## HfTiNi$_2$Si$_2$ in R3m, neutral silicon monovacancy (4-fold site), vs. pure elements, 24 atoms/cell
DFT (PBEsol) results
E$_f$: 4.67 eV

## Mg$_2$CuAs$_2$O$_8$ in P-1, neutral magnesium monovacancy, vs. pure elements, 26 atoms/cell
SOGGA results
remark: doubtful: it includes the strain energy of another functional's geometry
E$_f$: 7.75 eV